Computed values

According to rev-vdW-DF2, rock-salt LaSe(110) [No. 225] (10.6 Å thick film) (remark: doubtful: it includes the strain energy of another functional's geometry) has a surface energy of 1.10 J/m^2.

At the PBE level, the (10-10) surface of RhRu2 [P-3m1] (11.7 Å film) shows a work function Φ of 4.64 eV.

According to PBE+D3, the (010) surface of AlB3N2P2 [Cm] (4.6 Å film) (remark: doubtful: it includes the strain energy of another functional's geometry) has a surface energy of 1.16 J/m^2.

According to r2SCAN, Ru$_4$Cu$_3$Al$_3$(100) [No. 12] (14.5 Å thick film) has a work function Φ of 4.02 eV.

According to PBEsol, a neutral Y-on-Sc antisite in YSc2Ga2N5 [R-3m] (30-atom cell, from the pure elements) has a ΔE$_f$ of 0.77 eV.

At the r2SCAN level, a neutral Y vacancy in YTiGe [No. 129] (24 atoms per supercell, pure elements as reference) shows a ΔE$_f$ of 3.54 eV.

According to PBEsol, HfS$_2$(110) [No. 122] (5.8 Å thick film) (remark: doubtful: the cells may differ in a second way, such as a distortion that only some of them made, so their differences needn't come from the stated change) has a calculated band gap E$_g$ of 1.81 eV. When bulk HfS2 (P-3m1) is measured, the band gap is 1.9 eV.

According to PET-OMAD-S (machine-learned potential), In3Al2P5 [I-4m2] has a formation enthalpy of -0.33 eV per atom.

At the r2SCAN level, Bi substituting for Si in CrSiTe3 [R-3] (1 in 6) (remark: doubtful: it includes the strain energy of another functional's geometry) shows a substitution energy E$_{sub}$ of 0.74 eV.

According to PBEsol, LaYO$_3$(010) [No. 12] (7.6 Å thick film) has a calculated direct gap E$_g$,dir of 2.848 eV.

At the PBE level, the (010) surface of TiNbSi4 [Amm2] (7.0 Å film) shows a work function Φ of 4.56 eV.

At the MACE-MPA-0 (machine-learned potential) level, ilmenite-type ZnSnO3 [R-3] shows an atomic volume of 11.9 Å3/atom.